an isolated pair of neutral N and Sr atoms (lowest electronic state found, relative to the separate atoms) was studied in scalar-relativistic CCSD(T) (remark: not checked against measurements), where its energy relative to the separated atoms at R = 1.8 Å equals -0.327 eV and its energy relative to the separated atoms at R = 2 Å equals -0.688 eV.
a single gas-phase pair of neutral He and N atoms (lowest-energy state found, with respect to the isolated atoms) was studied in scalar-relativistic LDA (remark: not checked against measurements), where its energy relative to the separated atoms at R = 0.25 Å equals 262.8 eV, its energy relative to the separated atoms at R = 0.3 Å equals 175.4 eV, its energy relative to the separated atoms at R = 0.35 Å equals 119.3 eV, its energy relative to the separated atoms at R = 0.4 Å equals 82.23 eV, its energy relative to the separated atoms at R = 0.45 Å equals 57.32 eV and its energy relative to the separated atoms at R = 0.5 Å equals 40.36 eV.
Within scalar-relativistic CCSD(T), a single gas-phase pair of neutral O and Ar atoms (lowest-energy state found, with respect to the isolated atoms) (remark: not checked against measurements) is found to have an energy relative to the separated atoms at R = 0.8 Å of 74.00 eV, an energy relative to the separated atoms at R = 0.9 Å of 41.66 eV, an energy relative to the separated atoms at R = 1 Å of 23.63 eV, an energy relative to the separated atoms at R = 1.1 Å of 13.58 eV, an energy relative to the separated atoms at R = 1.2 Å of 8.017 eV and an energy relative to the separated atoms at R = 1.3 Å of 4.969 eV.
a homonuclear pair of neutral palladium atoms in isolation (lowest-energy state found, with respect to the isolated atoms) was studied in scalar-relativistic MP2 (remark: not checked against measurements), where its energy relative to the separated atoms at R = 1 Å equals 212.7 eV, its energy relative to the separated atoms at R = 1.1 Å equals 135.7 eV, its energy relative to the separated atoms at R = 1.2 Å equals 87.02 eV, its energy relative to the separated atoms at R = 1.3 Å equals 55.73 eV, its energy relative to the separated atoms at R = 1.4 Å equals 35.15 eV and its energy relative to the separated atoms at R = 1.5 Å equals 21.24 eV.
Within scalar-relativistic ωB97M-V, a single gas-phase pair of neutral Zr and Cd atoms (lowest-energy state found, with respect to the isolated atoms) (remark: not checked against measurements) is found to have an energy relative to the separated atoms at R = 0.7 Å of 955.2 eV, an energy relative to the separated atoms at R = 0.8 Å of 567.6 eV, an energy relative to the separated atoms at R = 0.9 Å of 343.5 eV, an energy relative to the separated atoms at R = 1 Å of 215.2 eV, an energy relative to the separated atoms at R = 1.1 Å of 139.2 eV and an energy relative to the separated atoms at R = 1.2 Å of 92.21 eV.
Within scalar-relativistic MP2, an isolated pair of neutral Na and Si atoms (lowest electronic state found, relative to the separate atoms) (remark: not checked against measurements) is found to have an energy relative to the separated atoms at R = 1.4 Å of 9.748 eV, an energy relative to the separated atoms at R = 1.5 Å of 7.096 eV, an energy relative to the separated atoms at R = 1.6 Å of 5.024 eV, an energy relative to the separated atoms at R = 1.8 Å of 2.056 eV, an energy relative to the separated atoms at R = 2 Å of 0.248 eV and an energy relative to the separated atoms at R = 2.2 Å of -0.748 eV.
a single gas-phase pair of neutral He and Cl atoms (lowest-energy state found, with respect to the isolated atoms) was studied in scalar-relativistic PBE0 (remark: not checked against measurements), where its energy relative to the separated atoms at R = 0.6 Å equals 67.62 eV, its energy relative to the separated atoms at R = 0.7 Å equals 39.94 eV, its energy relative to the separated atoms at R = 0.8 Å equals 25.10 eV, its energy relative to the separated atoms at R = 0.9 Å equals 16.96 eV, its energy relative to the separated atoms at R = 1 Å equals 11.84 eV and its energy relative to the separated atoms at R = 1.1 Å equals 8.346 eV.
Within scalar-relativistic ωB97M-V, an isolated pair of neutral Ar and La atoms (lowest electronic state found, relative to the separate atoms) (remark: not checked against measurements) is found to have an energy relative to the separated atoms at R = 1.2 Å of 85.43 eV, an energy relative to the separated atoms at R = 1.3 Å of 59.75 eV, an energy relative to the separated atoms at R = 1.4 Å of 42.41 eV, an energy relative to the separated atoms at R = 1.5 Å of 30.06 eV, an energy relative to the separated atoms at R = 1.6 Å of 21.41 eV and an energy relative to the separated atoms at R = 1.8 Å of 10.95 eV.
Within scalar-relativistic r2SCAN, a single gas-phase pair of neutral Rb and Cd atoms (lowest-energy state found, with respect to the isolated atoms) (remark: not checked against measurements) is found to have an energy relative to the separated atoms at R = 3.5 Å of -0.069 eV.
a single gas-phase pair of neutral As and Ta atoms (lowest-energy state found, with respect to the isolated atoms) was studied in scalar-relativistic r2SCAN (remark: not checked against measurements), where its energy relative to the separated atoms at R = 0.35 Å equals 8313.4 eV, its energy relative to the separated atoms at R = 0.4 Å equals 5634.1 eV, its energy relative to the separated atoms at R = 0.45 Å equals 3956.3 eV, its energy relative to the separated atoms at R = 0.5 Å equals 2845.5 eV, its energy relative to the separated atoms at R = 0.6 Å equals 1502.4 eV and its energy relative to the separated atoms at R = 0.7 Å equals 824.3 eV.
a single gas-phase pair of neutral Al and Pb atoms (lowest-energy state found, with respect to the isolated atoms) was studied in scalar-relativistic Hartree-Fock (remark: not checked against measurements), where its energy relative to the separated atoms at R = 0.6 Å equals 897.0 eV, its energy relative to the separated atoms at R = 0.7 Å equals 543.9 eV, its energy relative to the separated atoms at R = 0.8 Å equals 343.3 eV and its energy relative to the separated atoms at R = 0.9 Å equals 217.0 eV.
a single gas-phase pair of neutral Ti and Rh atoms (lowest-energy state found, with respect to the isolated atoms) was studied in scalar-relativistic ωB97M-V (remark: not checked against measurements), where its energy relative to the separated atoms at R = 0.6 Å equals 952.5 eV, its energy relative to the separated atoms at R = 0.7 Å equals 531.2 eV, its energy relative to the separated atoms at R = 0.8 Å equals 298.9 eV, its energy relative to the separated atoms at R = 0.9 Å equals 173.1 eV, its energy relative to the separated atoms at R = 1 Å equals 102.1 eV and its energy relative to the separated atoms at R = 1.1 Å equals 60.09 eV.
Within scalar-relativistic LDA, a single gas-phase pair of neutral Y and Tc atoms (lowest-energy state found, with respect to the isolated atoms) (remark: not checked against measurements) is found to have an energy relative to the separated atoms at R = 0.3 Å of 10120.7 eV, an energy relative to the separated atoms at R = 0.35 Å of 6831.6 eV, an energy relative to the separated atoms at R = 0.4 Å of 4861.3 eV, an energy relative to the separated atoms at R = 0.45 Å of 3426.8 eV, an energy relative to the separated atoms at R = 0.5 Å of 2451.0 eV and an energy relative to the separated atoms at R = 0.6 Å of 1361.1 eV.
Within scalar-relativistic PBE0, a single gas-phase pair of neutral O and Ru atoms (lowest-energy state found, with respect to the isolated atoms) (remark: not checked against measurements) is found to have an energy relative to the separated atoms at R = 0.15 Å of 11499.1 eV, an energy relative to the separated atoms at R = 0.2 Å of 6730.4 eV, an energy relative to the separated atoms at R = 0.25 Å of 4203.9 eV, an energy relative to the separated atoms at R = 0.3 Å of 2738.3 eV, an energy relative to the separated atoms at R = 0.35 Å of 1859.2 eV and an energy relative to the separated atoms at R = 0.4 Å of 1312.3 eV.
Within scalar-relativistic LDA, a single gas-phase pair of neutral Ru and W atoms (lowest-energy state found, with respect to the isolated atoms) (remark: not checked against measurements; lacks spin-orbit coupling, which matters here) is found to have an energy relative to the separated atoms at R = 1.1 Å of 126.6 eV, an energy relative to the separated atoms at R = 1.2 Å of 73.12 eV, an energy relative to the separated atoms at R = 1.3 Å of 40.13 eV, an energy relative to the separated atoms at R = 1.4 Å of 19.95 eV, an energy relative to the separated atoms at R = 1.5 Å of 7.754 eV and an energy relative to the separated atoms at R = 1.6 Å of 0.571 eV.
Within scalar-relativistic MP2, a single gas-phase pair of neutral Nb and Rh atoms (lowest-energy state found, with respect to the isolated atoms) (remark: not checked against measurements; less sure, as one determinant describes the pair poorly; far from CCSD(T), as second order isn't enough) is found to have an energy relative to the separated atoms at R = 1.6 Å of 0.365 eV, an energy relative to the separated atoms at R = 1.8 Å of -5.490 eV and an energy relative to the separated atoms at R = 2 Å of -6.307 eV.